DFT results

Compound	Space group	System	Method	Shortest Zn–O bond length at peak stress among bonds present in the unstrained crystal [angstrom]	Largest separation of initially neighbouring zinc and oxygen atoms at the highest stress reached [angstrom]
ZnO	P63mc	wurtzite structure, under a constant hydrostatic tension of 2 GPa, in shear on (0001) along [1-100], other stresses relaxed, stress and strain counted from the hydrostatic state	r²SCAN	1.96	2.07